Calculated properties

With DFT (r2SCAN), we obtain for FeIr₄ (I4/m) a density ρ of 19.77 g/cm^3, an E_hull (compound itself excluded from the hull) of 16 meV per atom, an energy of cohesion of 6.68 eV atom⁻¹ and a DOS at the Fermi level of 0.64 per eV per atom.

Calculations on a CrSi2-type NbGe₂(0001) slab with DFT (r2SCAN) yield a specific surface energy of 1.86 J/m².

Calculations on YFe₈Ga₄ (I4/mmm) with DFT (r2SCAN) yield a modulus of rigidity of 64 GPa and a Young modulus of 163 GPa.

With DFT (r2SCAN), we obtain for half-Heusler LiMgP (F4̄3m) a volume per atom of 17.9 Å^3/atom.

When PdSi (Pnma) is measured, the formation enthalpy is -54 kJ/mol. With DFT (r2SCAN), we obtain for MnP-type PdSi (Pnma) an E_f of -0.51 eV atom⁻¹.

Calculations on Y₃In₅O₁₂ (Ia3̄d) with G0W0@r2SCAN yield a min. Eg^dir (G0W0, r2SCAN start) of 3.90 eV and a direct QP gap minus fundamental QP gap (G_0W_0 from r2SCAN) of 0.00 eV.

Calculations on a Zr₃Se₄(201) slab (Cmmm) with DFT (r2SCAN) yield a specific surface energy of 0.49 J/m².

Calculations on LiCaAlN₂ (P2₁/c) with DFT (r2SCAN) yield a volume per atom of 11.4 Å^3/atom.

Calculations on a Hf₃Ni₇(1̄11) slab (P1̄) (without spin polarization) with DFT (r2SCAN) yield a specific surface energy of 2.38 J/m².

Calculations on half-Heusler NaCdAs with hybrid DFT (HSE06) yield a theoretical band-gap energy of 0.21 eV.

With GW (G0W0@r2SCAN), we obtain for InOF (Fddd) a theoretical band-gap energy of 3.73 eV.

With r2SCAN+U, we obtain for Cu₃Mo₂O₉ (Pnma) an E_f of -1.44 eV atom⁻¹.

With hybrid DFT (HSE06), we obtain for ordered Rb₀.₅Li₀.₅PO₃ (Fdd2) a theoretical band-gap energy of 7.19 eV.

With DFT-PBEsol, we obtain for BaMo₆S₈ Chevrel phase an E_f of -0.99 eV atom⁻¹.

Calculations on VF₃ (R3̄c) (transition: either) with HSE06 fit to orders, Monte Carlo yield a T_ord (fit to magnetic orders in HSE06) of 18 K.

With DFT (r2SCAN), we obtain for CaZn2 (Imma) a bulk modulus B of 50 GPa.